1. the aqueous oxidation of the Si-Si bond of SiH(SiH3)F-SiH3 (a cluster model of silicon) by H2O2 with NH3, 3 further explicit waters, etchant at 1 mol/L, its parts already together, multistep oxidation: PBE0-D3(BJ)/SMD//B3LYP-D4 (remark: this method missed its lab check) Gibbs energy barrier at 25 °C (largest rise from the reactants or any minimum reached first) 36.9 kJ/mol, log10 of the Eyring rate per bond in s⁻¹ (25 °C, 1 mol/L of preassociated etchant) 6.3